{"formula": "MnCo3B2", "sg": "Fmm2", "case": "(110) surface, 7.2 Å film", "xc": "PBEsol", "magnetic moment [Bohr magnetons per atom]": 0.88}
{"formula": "ruthenium monoboride (100) surface", "sg": "Immm", "case": "8.7 Å slab", "xc": "HSE06", "remark": "doubtful: it includes the strain energy of another functional's geometry", "surface energy σ [J/m²]": 2.81}